With PBEsol ΔSCF on r²SCAN+rVV10 geometries, we obtain for a surface Ga atom (bonded to 3 N, and to F of the adsorbate; 0.1 Å above the adsorbate-free surface's top heavy atom) beside reacted NF3 (split into N2 (with N from the slab, on Ga) and 3 × F (on Ga)) on bare GaN(10-10) surface (at a coverage of 1.01/nm²) (remark: its lab check passed, but had no case like this; other products may be lower) a core-level Ga 2p3/2 binding-energy shift (relative to the substrate's own line) of -0.25 eV.
Calculations on a surface Ga atom (bonded to 3 O, and to F of the adsorbate; 0.1 Å below the adsorbate-free surface's top heavy atom) beside reacted hexafluorobutadiene (split into F (on Ga) and C4F5 (on Ga and O)) on bare β-Ga2O3(010) (coverage 0.73 per nm²) with HSE06 ΔSCF on r²SCAN+rVV10 geometries (remark: its lab check passed, but had no case like this; the surface is metastable, as it has a lower form; other products may be lower) yield a core-level Ga 2p3/2 binding-energy shift (relative to the substrate's own line) of 0.05 eV.
Calculations on a Ga atom (bonded to 3 C, and to O of the surface) of intact adsorbed GaMe3 on α-quartz SiO2(10-10) with 7.6 vicinal silanols per nm² (coverage 0.76 per nm²) with r²SCAN ΔSCF on r²SCAN+rVV10 geometries (remark: not checked against measurements) yield a core-level Ga 2p3/2 binding-energy shift (relative to Ga bonded to 3 C in gaseous GaMe3) of -1.12 eV, an initial-state part of the Ga 2p3/2 shift (relative to Ga bonded to 3 C in gaseous GaMe3) of -0.36 eV and a final-state (screening) part of the Ga 2p3/2 shift (relative to Ga bonded to 3 C in gaseous GaMe3) of -0.76 eV.
With PBEsol ΔSCF on r²SCAN+rVV10 geometries, we obtain for a surface Ga atom (bonded to 3 O, and to N of the adsorbate; 1.0 Å below the adsorbate-free surface's top heavy atom) beside the adsorbed product of the step O-H* + O-Zr(NMe2)3* → (O)2Zr(NMe2)2* + HNMe2 (earlier: Zr(NMe2)4 binds at O-H and loses NMe2 as HNMe2) on a-InGaZnO₄ (6.9 OH/nm²) (at a coverage of 0.86/nm²) (remark: its lab check passed, but had no case like this; one small patch, and a learned potential made the glass; the surface is metastable, as it has a lower form; the product may have lower forms) a core-level Ga 2p3/2 binding-energy shift (relative to the substrate's own line) of 0.40 eV.